Computed values

ordered Hf₀.₅Ti₀.₅VSi₂ (R3m), lattice parameters set to HfTa₂TiSi₄ values | r²SCAN | mean density of states in a window of roughly ±0.2 eV centred on EF: 0.715 states/eV per atom
hexagonal nickel(II) sulfide, +2.4% biaxial strain parallel to (0001) | GGA-PBEsol | mean density of states in a window of roughly ±0.2 eV centred on EF: 0.671 states/eV per atom | average Fermi velocity: 3.635 10⁵ m/s | energy difference ΔE with respect to the unstrained lattice: 11.13 meV per atom | mean in-plane stress (negative in compression): 5.846 GPa
body-centered cubic vanadium | r²SCAN | mean density of states in a window of roughly ±0.2 eV centred on EF: 1.660 states/eV per atom | average Fermi velocity: 4.136 10⁵ m/s
CoMoTi (Ima2) | PW91 | mean density of states in a window of roughly ±0.2 eV centred on EF: 1.040 states/eV per atom
PtSi₂Zr (Pmn2₁), lattice parameters set to ZrNiSi₂ values | GGA-PBE | mean density of states in a window of roughly ±0.2 eV centred on EF: 0.241 states/eV per atom
Mo2Ni3Ag3 (Pm), +3% shear strain between [010] and [100] | GGA-PBE | mean density of states in a window of roughly ±0.2 eV centred on EF: 0.935 states/eV per atom | energy difference ΔE with respect to the unstrained lattice: 2.079 meV per atom | shear stress σs: 1.477 GPa
AuCuPd₂Sn₂ (P-3m1), under 5 GPa pressure | optB88-vdW | mean density of states in a window of roughly ±0.2 eV centred on EF: 0.253 states/eV per atom
Ga2Al2N3As (P3m1), +1.2% shear strain between [0001] and [1-100] | GGA-PBE (remark: doubtful: the average over energy may be far from the value at the Fermi level itself, and can even change the other way) | mean density of states in a window of roughly ±0.2 eV centred on EF: 0.111 states/eV per atom
Bi2O2Te (I4/mmm) | GGA-PBEsol | mean density of states in a window of roughly ±0.2 eV centred on EF: 0.053 states/eV per atom
C₂N₂NbW₃ (Pmm2), -2% biaxial strain parallel to (001) | GGA-PBEsol | mean density of states in a window of roughly ±0.2 eV centred on EF: 0.222 states/eV per atom | energy difference ΔE with respect to the unstrained lattice: 24.37 meV per atom | mean in-plane stress (negative in compression): -19.16 GPa
Ca₆CdSr (P4/mmm), -1.6% biaxial strain parallel to (001) | GGA-PBEsol | mean density of states in a window of roughly ±0.2 eV centred on EF: 1.137 states/eV per atom | energy difference ΔE with respect to the unstrained lattice: 1.285 meV per atom | mean in-plane stress (negative in compression): -0.263 GPa
ZrWC (P3m1), -2.25% biaxial strain in the (11-20) plane | GGA-PBE | mean density of states in a window of roughly ±0.2 eV centred on EF: 0.549 states/eV per atom | average Fermi velocity: 2.309 10⁵ m/s | energy difference ΔE with respect to the unstrained lattice: 20.86 meV per atom | mean in-plane stress (negative in compression): -10.23 GPa
CoNiSi₄ (P4/mmm), +2% (001) biaxial strain, out-of-plane dimension fixed | GGA-PBEsol | mean density of states in a window of roughly ±0.2 eV centred on EF: 0.195 states/eV per atom | mean in-plane stress (negative in compression): 6.985 GPa
C₄Hf₃Nb₃ (P3m1) | GGA-PBEsol | mean density of states in a window of roughly ±0.2 eV centred on EF: 0.600 states/eV per atom
CHfN₂Ti₂ (P3m1) | optB88-vdW | mean density of states in a window of roughly ±0.2 eV centred on EF: 0.358 states/eV per atom
fcc niobium | GGA-PBE | mean density of states in a window of roughly ±0.2 eV centred on EF: 1.535 states/eV per atom | average Fermi velocity: 4.895 10⁵ m/s | structural energy difference ΔE relative to the bcc phase: 324.6 meV per atom